Simulation summary

A neutral Te vacancy in Sb2Se2Te (R3m) (under +2% of biaxial strain in the (0001) plane, 35-atom cell, from the pure elements) was studied in revTPSS (remark: doubtful: it includes the strain energy of another functional's geometry), where its formation energy E_f equals 1.4 eV.

The V_Fe[0] defect in hexagonal FePd (No. 194) (iron-rich, 36 atoms/cell) was studied in PET-OMat-S (machine-learned potential), where its formation energy E_f equals 1.1 eV.

A neutral V interstitial in WVS4 (P-6m2) (24-atom cell, from the pure elements) was studied in DFT (LDA) (remark: doubtful: it includes the strain energy of another functional's geometry), where its formation energy E_f equals -1.2 eV.

The Cd_Pb[0] defect (site 2 of 2) in trigonal CdPbSe2 (No. 156) (supercell size: 32 atoms, reference: pure elements) was studied in r2SCAN+rVV10 (remark: doubtful: it includes the strain energy of another functional's geometry), where its formation energy E_f equals 0.3 eV.

The V_Se[0] defect (site 2 of 5) in monoclinic Cd6SSe5 (No. 8) (supercell size: 24 atoms, reference: pure elements) was studied in r2SCAN+D3(BJ) (remark: doubtful: it includes the strain energy of another functional's geometry), where its formation energy E_f equals 3.4 eV.

The V_Al[0] defect (site 7 of 8) in orthorhombic Al11Ga (No. 38) (gallium-rich, 36 atoms/cell) was studied in DFT (LDA) (remark: doubtful: it includes the strain energy of another functional's geometry), where its formation energy E_f equals 0.7 eV.

Within PET-OMat-S (machine-learned potential), the V_P[0] defect (next to 1 Mo, 2 Ta and 3 W) in monoclinic ordered TaW0.5Mo0.5P2 (No. 8) (supercell size: 24 atoms, reference: pure elements) is found to have a formation energy E_f of 3.4 eV.

The P_i[0] defect in trigonal MoP (No. 156) (phosphorus-rich, 36 atoms/cell) was studied in DFT-PBE, where its formation energy E_f equals 4.9 eV.

Within MACE-MPA-0 (machine-learned potential), the O_i[0] defect in wurtzite InN (No. 186) (nitrogen-rich, 36 atoms/cell) is found to have a formation energy E_f of 0.4 eV.

The V_Ni[0] defect in CaF2-type NiSi2 (nickel-rich, 24 atoms/cell) was studied in SevenNet-l3i5 (machine-learned potential), where its formation energy E_f equals 1.4 eV.

The V_N[0] defect (site 1 of 4) in orthorhombic InN6Sc5 (No. 65) (supercell size: 24 atoms, reference: pure elements) was studied in MACE-MPA-0 (machine-learned potential), where its formation energy E_f equals 1.9 eV.

The V_Zn[0] defect (site 1 of 2) in trigonal BeS3Zn2 (No. 156) (supercell size: 24 atoms, reference: pure elements) was studied in DFT (LDA), where its formation energy E_f equals 3.8 eV.

Within DFT-r2SCAN, the Se_i[0] defect in monoclinic K2Se3 (No. 9) (potassium-rich, 30 atoms/cell) is found to have a formation energy E_f of 2.3 eV.

The Si_W[0] defect (next to 4 Ge and 6 Si) in monoclinic ordered W0.5Mo0.5Ge0.75Si1.25 (No. 6) (supercell size: 24 atoms, reference: pure elements) was studied in DFT-PBEsol, where its formation energy E_f equals 4.1 eV.

Within DFT-PBE, the Zr_Hf[0] defect in tetragonal ordered SrHf0.5Zr0.5O3 (No. 127) (supercell size: 40 atoms, reference: pure elements) (remark: doubtful) is found to have a formation energy E_f of 0.5 eV.

The V_In[0] defect (next to 4 P) in rhombohedral ordered In0.5Al0.5P0.75As0.25 (No. 160) (supercell size: 32 atoms, reference: pure elements) was studied in SevenNet-l3i5 (machine-learned potential), where its formation energy E_f equals 3.1 eV.